Calculated properties

When CsOsHBr6 [P-1] is calculated with r²SCAN+rVV10, the E_f is -0.65 eV atom⁻¹.
When intermetallic BaCu3Zn2 [#63] is calculated with r2SCAN, the (ρλ)_max (worst transport axis) is 26.3 ×10⁻¹⁶ Ω m².
We ran r2SCAN on intermetallic CaRh6Sn6 [#71] and found that its average volume per atom is 18.4 A^3/atom.
When SrVTeO6 [#163] is calculated with r2SCAN, the magnitude of the V spin magnetic moment with spin-orbit coupling is 0.77 Bohr magnetons.
We ran r²SCAN+rVV10 on PbBi2Po2S2 [#166] and found that its energy separation ΔE to the next valence band is 0.42 eV.
We ran r2SCAN on CuFeIO6 [Pc] and found that its average Bader volume of Cu is 8.6 Å3, its average Bader volume of Fe is 7.7 Å3, its average Bader volume of I is 8.7 Å3 and its average Bader volume of O is 12.0 Å3.
We ran r²SCAN+rVV10 on the sodium actinium neptunium sulfide Na4Ac3NpS8 [#166] and found that its average Bader volume of Na is 9.8 Å3, its average Bader volume of Ac is 24.4 Å3, its average Bader volume of Np is 21.7 Å3 and its average Bader volume of S is 35.5 Å3.
When BaAg2SiTe3S [#8] is calculated with r²SCAN+rVV10, the m_e* is 0.48 mₑ.